crystal & symmetry & system & functional & calculated bandgap energy [eV] & expt. \\
\hline
lead sulfide (PbS) & #225 & using the PbSe cell parameters & PW91 & 0.77 & unstrained PbS (Fm-3m): band gap = 0.41 eV (bulk) \\